{"formula": "C_Si defect near the SiO₂/4H-SiC interface, polar-face model 3", "case": "a-SiO₂/4H-SiC(0001) Si-face, interface 1, 1.7 Å into the a-SiO₂, site bonded to 4 O", "xc": "r2SCAN", "remark": "one site in one model; a metastable level in HSE06; the same calculation in HSE06 missed its lab check", "position of the -1/-2 charge transition level relative to the valence-band maximum of 4H-SiC [eV]": 1.76}
{"formula": "luzonite Ga₀.₇₅Al₀.₂₅As", "sg": "#215", "case": "Mo at an interstitial site, atomically ordered alloy, growth limit most favourable to defect formation, molybdenum chemical potential of -0.13 eV measured from the element", "xc": "r2SCAN with HSE06 band edges", "remark": "a lower state may be missing; not checked against measurements", "defect formation energy at the valence band maximum (q = +2) [eV]": 2.43, "defect formation energy at the valence band maximum (q = +1) [eV]": 2.79, "defect formation energy at the valence band maximum (q = 0) [eV]": 3.62, "defect formation energy E^f for a mid-gap Fermi level [eV]": 3.62}
{"formula": "α-quartz SiO2(0001) with 9.7 geminal silanols per nm², after adding 5.6 HF per nm²", "case": "one impact of a neutral 25 eV Ar atom, incident along the normal, aimed at a point 0.1 Å from the highest Si atom, on a line that passes 0.63 Å from O 3.1 Å above the top and 0.63 Å from H 2.6 Å above the top, slab at 0 K, at the moment of the greatest force on the projectile", "xc": "PBEsol on r2SCAN geometries", "remark": "not checked against measurements; one trajectory, not a mean", "potential energy with respect to the substrate at rest and the projectile at infinite separation [eV]": 6.58}
{"formula": "dissociation step *RuCl₂(CO) → *RuCl₂ + *CO on the (110) facet of RuAl terminated by both Al and Ru", "xc": "RPBE//rev-vdW-DF2", "remark": "this method puts whole depositions too far uphill", "ΔE_rxn (species adsorbed separately) [eV]": -0.50}
{"formula": "Ru(101̄1) with one top-layer Ru atom replaced by Pd", "xc": "RPBE on rescaled rev-vdW-DF2 geometries", "remark": "the same calculation in rev-vdW-DF2 missed its lab check on pure metals", "energy to replace one ruthenium atom with palladium using the elemental solids as reservoirs [eV]": -0.50, "seg. energy (ref. like site at depth 4.4 Å, negative favors this site) [eV]": -1.03}
{"formula": "reaction SiH3N(CH3)2* → N(CH3)2* + SiH3* on Si-terminated CoSi2(111) precovered with 3.4 acac per nm²", "case": "1.49 nm² cell, acac: acetylacetonate", "xc": "RPBE//rev-vdW-DF2", "remark": "the surface itself rearranges; the layer rearranges into a lower form than its reference; an adsorbed state may be short-lived; it may split as it lands; the layer has a lower arrangement that the search missed; counts from the reactant's rearranged layer; the top may be too high, as its layer is in a higher form than the reactant's; the reactant is unbound in this method, so this means little", "forward activation barrier from the adsorbed reactant [eV]": 3.67}
{"formula": "gas-phase intermediate on the protolysis route from PtF₆ + HCl to PtClF₅ + HF", "case": "triplet, whose only reacting bonds are the old Pt-F and the new H-F", "xc": "PBE0-D3(BJ)//ωB97X-D3(BJ)", "remark": "not checked against measurements; strong spin-orbit coupling is left out", "enthalpy relative to the separated reactants at 298 K [kJ/mol]": -60.3}
{"formula": "reaction of HfF₄ with HBr to form HfBrF₃ and HF in the gas phase", "xc": "transition-state theory with Eckart tunneling on PBE0-D3(BJ)//ωB97X-D3(BJ)", "remark": "the same calculation in ωB97M-V missed its lab check on rates", "log₁₀ of the rate coefficient in cm³ molecule⁻¹ s⁻¹ at 100 °C in the high-pressure limit": -14.2, "log₁₀ of the rate coefficient in cm³ molecule⁻¹ s⁻¹ at 200 °C in the high-pressure limit": -13.9, "log₁₀ of the rate coefficient in cm³ molecule⁻¹ s⁻¹ at 300 °C in the high-pressure limit": -13.6, "log₁₀ of the rate coefficient in cm³ molecule⁻¹ s⁻¹ at 400 °C in the high-pressure limit": -13.5}